With r2SCAN+rVV10, we obtain for Sr2NiPt (R3m) an average QTAIM atomic volume of Sr of 34.7 Å³, an average QTAIM atomic volume of Ni of 20.3 Å³ and an average QTAIM atomic volume of Pt of 31.5 Å³.
Calculations on triclinic C₁₄H₁₆O₄S (P-1, #2) with r2SCAN+rVV10 yield an average QTAIM atomic volume of C of 8.6 Å³, an average QTAIM atomic volume of H of 6.4 Å³, an average QTAIM atomic volume of O of 14.8 Å³ and an average QTAIM atomic volume of S of 25.4 Å³.
Calculations on hexagonal antiperovskite BiBa₃N with r2SCAN+rVV10 yield an average QTAIM atomic volume of Ba of 29.6 Å³, an average QTAIM atomic volume of Bi of 61.1 Å³ and an average QTAIM atomic volume of N of 17.7 Å³.
With r²SCAN, we obtain for ZrTi2Ga5 (I4/mmm) an average QTAIM atomic volume of Zr of 14.9 Å³, an average QTAIM atomic volume of Ti of 11.9 Å³ and an average QTAIM atomic volume of Ga of 18.2 Å³.
Calculations on orthorhombic GaCu₂Ba₂ (Immm, #71) with r²SCAN yield an average QTAIM atomic volume of Ba of 30.5 Å³, an average QTAIM atomic volume of Cu of 24.3 Å³ and an average QTAIM atomic volume of Ga of 27.9 Å³.
With r²SCAN, we obtain for ScRhPd2 (P4/mmm) an average QTAIM atomic volume of Sc of 9.6 Å³, an average QTAIM atomic volume of Rh of 17.6 Å³ and an average QTAIM atomic volume of Pd of 17.1 Å³.
With r²SCAN, we obtain for orthorhombic Pd₂MgSi₂ (Fmmm, #69) an average QTAIM atomic volume of Mg of 6.7 Å³, an average QTAIM atomic volume of Pd of 20.7 Å³ and an average QTAIM atomic volume of Si of 16.8 Å³.
With r2SCAN+rVV10, we obtain for triclinic C₁₅H₁₀Cl₂O₂ (P-1, #2) an average QTAIM atomic volume of C of 10.1 Å³, an average QTAIM atomic volume of H of 5.9 Å³, an average QTAIM atomic volume of O of 15.8 Å³ and an average QTAIM atomic volume of Cl of 30.5 Å³.
With r²SCAN, we obtain for tetragonal SnInCa₂N (P4/mmm, #123) an average QTAIM atomic volume of Ca of 13.6 Å³, an average QTAIM atomic volume of In of 23.6 Å³, an average QTAIM atomic volume of Sn of 41.8 Å³ and an average QTAIM atomic volume of N of 16.0 Å³.
Calculations on orthorhombic Ga₃RuMg₂ (Cmcm, #63) with r²SCAN yield an average QTAIM atomic volume of Mg of 6.3 Å³, an average QTAIM atomic volume of Ru of 24.9 Å³ and an average QTAIM atomic volume of Ga of 20.1 Å³.
Calculations on orthorhombic CuDy₂Ge₆ (Amm2, #38) with r²SCAN yield an average QTAIM atomic volume of Dy of 16.8 Å³, an average QTAIM atomic volume of Cu of 13.9 Å³ and an average QTAIM atomic volume of Ge of 21.0 Å³.
Calculations on monoclinic CeRb₃Sb₂Te₆ (C2/m, #12) with r2SCAN+rVV10 yield an average QTAIM atomic volume of Rb of 30.3 Å³, an average QTAIM atomic volume of Ce of 23.3 Å³, an average QTAIM atomic volume of Sb of 25.6 Å³ and an average QTAIM atomic volume of Te of 48.3 Å³.
With r²SCAN, we obtain for rhombohedral PtHgSr₃O₆ (R-3c, #167) an average QTAIM atomic volume of Sr of 16.2 Å³, an average QTAIM atomic volume of Hg of 20.1 Å³, an average QTAIM atomic volume of Pt of 11.8 Å³ and an average QTAIM atomic volume of O of 13.1 Å³.
Calculations on Cu7Ag (Pmmm) with r²SCAN yield an average QTAIM atomic volume of Cu of 11.8 Å³ and an average QTAIM atomic volume of Ag of 15.2 Å³.
Calculations on tetragonal Al₂Au₂Ca (P4/nmm, #129) with r²SCAN yield an average QTAIM atomic volume of Ca of 14.3 Å³, an average QTAIM atomic volume of Au of 33.8 Å³ and an average QTAIM atomic volume of Al of 9.3 Å³.
With r²SCAN, we obtain for Pd2Cu3Zn (C2/m) an average QTAIM atomic volume of Pd of 15.8 Å³, an average QTAIM atomic volume of Cu of 11.6 Å³ and an average QTAIM atomic volume of Zn of 11.2 Å³.
With r²SCAN, we obtain for Hf4RhPd (Cmmm) an average QTAIM atomic volume of Hf of 16.8 Å³, an average QTAIM atomic volume of Rh of 22.8 Å³ and an average QTAIM atomic volume of Pd of 21.4 Å³.
Calculations on monoclinic TiLaKS₄ (P2₁/m, #11) with r2SCAN+rVV10 yield an average QTAIM atomic volume of K of 21.7 Å³, an average QTAIM atomic volume of La of 21.3 Å³, an average QTAIM atomic volume of Ti of 9.8 Å³ and an average QTAIM atomic volume of S of 33.4 Å³.
Calculations on tetragonal Pd₈La (I4/mmm, #139) with r²SCAN yield an average QTAIM atomic volume of La of 17.4 Å³ and an average QTAIM atomic volume of Pd of 16.4 Å³.
Calculations on Fe3Co (P2/m) with r²SCAN yield an average QTAIM atomic volume of Fe of 11.4 Å³ and an average QTAIM atomic volume of Co of 11.8 Å³.
Calculations on trigonal Pt₉Ca₃GeB₂ (P-3m1, #164) with r²SCAN yield an average QTAIM atomic volume of Ca of 12.4 Å³, an average QTAIM atomic volume of Pt of 21.5 Å³, an average QTAIM atomic volume of Ge of 14.2 Å³ and an average QTAIM atomic volume of B of 5.6 Å³.
With r²SCAN, we obtain for AcH3F6 (R3m) an average QTAIM atomic volume of Ac of 20.7 Å³, an average QTAIM atomic volume of H of 0.9 Å³ and an average QTAIM atomic volume of F of 17.0 Å³.
Calculations on Ag2GaSe3 (Cc) with r2SCAN+rVV10 yield an average QTAIM atomic volume of Ag of 22.5 Å³, an average QTAIM atomic volume of Ga of 14.7 Å³ and an average QTAIM atomic volume of Se of 29.6 Å³.
With r²SCAN, we obtain for monoclinic AgPt₄Ba₈ (Cm, #8) an average QTAIM atomic volume of Ba of 41.0 Å³, an average QTAIM atomic volume of Pt of 46.1 Å³ and an average QTAIM atomic volume of Ag of 63.9 Å³.
With r²SCAN, we obtain for orthorhombic Zn₂Co (Cmcm, #63) an average QTAIM atomic volume of Co of 12.8 Å³ and an average QTAIM atomic volume of Zn of 12.2 Å³.
Calculations on NiMnSe4 (P2/m) with r2SCAN+rVV10 yield an average QTAIM atomic volume of Ni of 10.4 Å³, an average QTAIM atomic volume of Mn of 10.2 Å³ and an average QTAIM atomic volume of Se of 24.1 Å³.
With r2SCAN+rVV10, we obtain for C9H16O5S (P21) an average QTAIM atomic volume of C of 7.0 Å³, an average QTAIM atomic volume of H of 5.7 Å³, an average QTAIM atomic volume of O of 14.0 Å³ and an average QTAIM atomic volume of S of 29.5 Å³.
With r²SCAN, we obtain for Heusler TiMnCo2 (Fm-3m) an average QTAIM atomic volume of Ti of 9.4 Å³, an average QTAIM atomic volume of Mn of 11.8 Å³ and an average QTAIM atomic volume of Co of 14.4 Å³.
With r²SCAN, we obtain for hexagonal PdZrMg (P-62m, #189) an average QTAIM atomic volume of Mg of 6.2 Å³, an average QTAIM atomic volume of Zr of 17.5 Å³ and an average QTAIM atomic volume of Pd of 33.3 Å³.
Calculations on La3Ni2P2N3 (I4/mmm) with r²SCAN yield an average QTAIM atomic volume of La of 19.7 Å³, an average QTAIM atomic volume of Ni of 11.6 Å³, an average QTAIM atomic volume of P of 13.0 Å³ and an average QTAIM atomic volume of N of 15.5 Å³.
Calculations on orthorhombic C₃H₆Cl₄N₃O₂P₃ (Cmc2₁, #36) with r2SCAN+rVV10 yield an average QTAIM atomic volume of C of 8.2 Å³, an average QTAIM atomic volume of H of 6.4 Å³, an average QTAIM atomic volume of P of 4.2 Å³, an average QTAIM atomic volume of O of 14.3 Å³, an average QTAIM atomic volume of N of 19.2 Å³ and an average QTAIM atomic volume of Cl of 31.8 Å³.
Calculations on cubic AuSrBaP (F-43m, #216) with r2SCAN+rVV10 yield an average QTAIM atomic volume of Ba of 25.4 Å³, an average QTAIM atomic volume of Sr of 19.5 Å³, an average QTAIM atomic volume of Au of 32.6 Å³ and an average QTAIM atomic volume of P of 34.7 Å³.